K3RbAu2P2 (Pm) by DFT (LDA) -> conduction-band effective mass 0.24 m0
MgCd3S2Se2 (Pm) by DFT (LDA) -> conduction-band effective mass 0.10 m0
Ba2BiSbO2Te3 (Cm) by DFT-PBEsol (remark: doubtful) -> conduction-band effective mass 0.24 m0
MgLuNO (Pmma) by DFT-PBEsol -> conduction-band effective mass 0.28 m0
Ca4NPSe (Cmcm) by DFT (r2SCAN) -> conduction-band effective mass 0.39 m0
AuLi2PSe4 (I-42m) by DFT (r2SCAN) (remark: doubtful) -> conduction-band effective mass 0.19 m0
YNbO4 (P21/c) by DFT-PBEsol (remark: doubtful) -> conduction-band effective mass 0.66 m0
AlGa3O4F4 (P-6m2) by hybrid DFT (HSE06) -> conduction-band effective mass 0.36 m0
Ba2La4SO7 (R3m) by DFT (r2SCAN) -> conduction-band effective mass 0.99 m0
MgSc2HfO6 (R-3) by DFT (r2SCAN) (remark: doubtful) -> conduction-band effective mass 3.00 m0
YLuPdZnO6 (R3) by DFT-PBEsol -> conduction-band effective mass 2.57 m0
GaTaO4 (Cmmm) by MS2 -> conduction-band effective mass 0.62 m0